Simulation summary

amorphous InGaZnO4 (cooled at 270 K/ps), Ga atom (neighbours O at 1.85, 1.87, 1.96 and 2.06 Å; H at 1.67 Å; nearest metal Zn at 2.82 Å; 1.67 Å from the defect) at interstitial H (charge -1; as H on metal; nearest metals Ga at 1.7 Å, Ga at 1.8 Å, Ga at 2.5 Å, In at 2.8 Å and Ga at 3.2 Å) by r2SCAN meta-GGA (remark: not checked against measurements; a learned potential made the glass; usually not the lowest form at this charge; includes a lasting rearrangement of the glass; without the cell's charged background, about 0.2 eV higher per unit of positive charge; with the core hole its sign may differ) => Ga 1s binding energy shift without final-state effects, relative to the Ga average in the defect-free film -0.41 eV, initial-state Ga 1s core-level binding energy shift relative to the same atom in the defect-free structure -0.14 eV